Calculations on C interstitial at the asymmetric Σ33 (-2 -13 5)/(-3 -3 2) grain boundary in bcc Mo (misorientation angle 33.6°) (site at rank 3 of 76 in descending stability according to a machine-learned interatomic potential, solute atoms per area 0.72 nm⁻²) with r²SCAN + Landauer transport (remark: this method missed its lab check on pure metals' clean boundaries) yield a RA_doped − RA_clean of 0.047 fΩ m², a RA of 0.886 fΩ m², an average probability that an electron coming from the (-2 -13 5) grain is reflected of 52.2 %, an average probability that an electron coming from the (-3 -3 2) grain is reflected of 51.5 % and a Landauer conductance divided by cross-sectional area of 0.5851 ×10¹⁵ S/m².

Calculations on Mn at the Σ17 (410)[001] symmetric tilt grain boundary in fcc Cu (substitutional solute on the Cu site, 1.26 atoms nm⁻²) with PBEsol + Landauer transport (remark: the same calculation in r2SCAN missed its lab check on pure metals' clean boundaries; the functionals differ widely on the added resistance; what a magnetic solute adds depends strongly on the functional; may not be converged) yield a RA_doped − RA_clean of 0.032 fΩ m², a RA of 0.160 fΩ m², a mean electron reflection probability of 15.4 % and a Landauer conductance divided by cross-sectional area of 0.9626 ×10¹⁵ S/m².